Formula	Space group	Theory	Inverse range of the dielectric screening [Å⁻¹]
cristobalite-type BPO4	-	a fit to the RPA's screening (on r2SCAN's bands)	1.47
vacancy-ordered double perovskite SnK2Cl6	No. 225	a fit to the RPA's screening (on r2SCAN's bands)	1.29